Simulation summary

We ran PBEsol on HSE06 geometries on the Au_Si-Mn_i associate in diamond cubic elemental silicon (space group Fd-3m, no. 227) (charge 0, spin 2, about Cs symmetry, nucleus: Mn with 9 Si at 2.50 to 2.77 Å and 1 Au at 2.54 Å, part of the defect and with the most spin) (remark: not checked against measurements; sensitive to the k-mesh) and found that its nuclear quadrupole coupling constant of ⁵⁵Mn is -30.4 MHz. When N on O's site with added H near the interface of amorphous Al2O3 on β-Ga2O3(-201) (3.3 Å into β-Ga2O3 from interface 1) is calculated with TASK (remark: one site in one model; the passivant doesn't stay bonded at the defect; includes a wider rearrangement of the stack; an unsure charge correction; the same calculation in HSE06 missed its lab check), the defect transition energy (+5/+3) measured upward from the top of the β-Ga2O3 valence band is 0.27 eV. We ran LC-ωPBE-D3(BJ)/SMD//B3LYP-D4 with no outer waters on the aqueous conversion of [Pb(C4H5O6)(H2O)4]⁺ (roughly square pyramidal, singlet, ligand bound by 1 carboxyl O, protonated at alcohol O ×2 and carboxyl O) to [Pb(C4H5O6)(H2O)3]⁺ (seesaw, singlet, ligand bound by 1 carboxyl O, protonated at alcohol O ×2 and carboxyl O) (balanced by liquid water; ligand, in any protonation state: L-tartrate) (remark: not checked against measurements) and found that its ΔG⦵ at 25 °C is -1.4 kJ/mol. We ran r2SCAN meta-GGA on a Ta_Al substitutional defect at the Σ9 (221)[1-10] symmetric tilt GB in NiAl (CsCl type) (ground-state solute position, one solute per 0.74 nm² of boundary) and found that its smallest Ta-Ni spacing around the Ta solute is 2.48 Å, its smallest Ta-Al spacing around the Ta solute is 2.72 Å, its Bader partial charge of the Ta impurity atom is 0.97 e and its Voronoi volume of the Ta solute is 13.5 Å^3. When a free-standing 1.82 nm thick (001) film of HfSi2 (space group Cmcm) (10 atomic layers, 300 K, current along [100], by projection on atomic spheres) is calculated with r2SCAN meta-GGA, the fraction of the ballistic conductance carried by layer 1 from the top (Hf/Si) is 11.9 %, the fraction of the ballistic conductance carried by layer 2 from the top (Hf/Si) is 11.0 %, the fraction of the ballistic conductance carried by layer 3 from the top (Hf/Si) is 9.0 %, the fraction of the ballistic conductance carried by layer 4 from the top (Hf/Si) is 9.1 % and the fraction of the ballistic conductance carried by layer 5 from the top (Hf/Si) is 9.0 %. We ran r2SCAN+rVV10 on a metal-ferroelectric-metal stack of (111)-oriented Pca2_1 Hf0.5Zr0.5O2 and Rh(111) electrodes at zero bias (6 cation planes thick, ordered alloy, fcc Rh strained to fit the film, abrupt single-domain model, polarization counted from cubic fluorite, with 1/2 F added for each outermost cation at its top interface, polarized toward the top interface) (remark: not checked against measurements; the film became distorted at an interface) and found that its P⊥(mid-film)/P⊥(bulk) is 125 %. When the reactant complex of the gas-phase protolysis GaF3 + PH3 → Ga(PH2)F2 + HF (singlet) is calculated with ωB97M-V//ωB97X-D3(BJ) (remark: not checked against measurements), the enthalpy relative to the separated reactants at 298 K is -83.8 kJ/mol. When the reaction Mo((CH3)3CNH2)((CH3)3CN)(NH)* → Mo((CH3)3CN)(NH)* + (CH3)3CNH2* on Mo/N-terminated β-Mo2N(001) is calculated with rev-vdW-DF2, the Mo-N separation at the saddle point for the dissociating bond is 3.16 Å, the magnitude of the imaginary frequency at the transition state in the rigid-slab approximation is 83 1/cm, the net atomic Bader charges summed over the adsorbate in the transition state is -0.81 e and the zero-point energy contribution to the forward activation barrier is -0.10 eV. When bulk InP (F-43m) in which 1.56% of the phosphorus sites are occupied by tin (impurity density 3.1×10²⁰ cm⁻³) (ordered neutral dopants, r2SCAN+rVV10 lattice parameters of the pristine host, spin-orbit coupling neglected) is calculated with TASK on r2SCAN geometries (remark: not checked against measurements; its carriers are neither clearly free nor bound; the valence band edge is ill-defined), the computed average majority-spin in-gap impurity band energy relative to the VBM is 0.12 eV, the computed energy of the in-gap impurity band bottom in the majority-spin channel with respect to the valence band edge is -0.01 eV, the computed energy from the top of the valence band to the top of the majority-spin impurity band within the bandgap is 0.23 eV, the occupied fraction of the impurity-derived majority-spin gap states is 97 %, the Sn character of the majority-spin in-gap impurity band is 21 % and the contribution of the atoms neighboring Sn to the majority-spin in-gap impurity band is 16 %. When a Y atom (in C12H14Y; bonded to 10 C, and to 2 O of the surface) of the adsorbed product of the step O-H* + Y(MeCp)3 → O-Y(MeCp)2* + MeCpH on OH-terminated α-cristobalite SiO2(101) bearing 4.9 single Si–OH groups per square nanometer (adsorbed at a surface density of 0.61 × 10¹⁴ per cm²) is calculated with r2SCAN+rVV10 (remark: the product may have lower forms), the shortest Y–C bond length is 2.61 Å, the longest Y–C bond is 2.73 Å, the minimum adsorbate–substrate bond length d(Y–O) is 2.20 Å, the longest adsorbate–surface Y–O bond is 2.47 Å and the vertical offset Δz from the highest non-H atom of the pre-adsorption surface is 1.5 Å. We ran r2SCAN meta-GGA on an O atom (bonded to 1 In, 1 Ga and 2 Zn; 2.98 Å from the defect) at an O vacancy with one H 3.0 Å away (charge -1; as H on metal; the missing O was bonded to 2 In and 1 Zn; the metals nearest to the vacant site are In at 1.4 Å, In at 2.4 Å, Zn at 2.6 Å, Ga at 3.1 Å and In at 3.7 Å) in low-density a-InGaZnO4 model with ρ = 4.75 g·cm⁻³ (remark: such values missed their lab check; a learned potential made the glass; metals trap two of the electrons, and in HSE06 such forms are almost never as stable as charge +1) and found that its C_Q (e²qQ/h) of ¹⁷O is 2.26 MHz and its EFG asymmetry parameter η is 0.72. When polar orthorhombic (Pca21) HfO2 with Ba on 3.12% of the cation sites and Ta on 6.25% of the cation sites (fully relaxed Hf29Ta2BaO64 supercell, one special quasi-random structure) is calculated with r2SCAN+rVV10, the calculated density is 10.385 g/cm³ and the effective phonon frequency of the polar modes is 298 1/cm.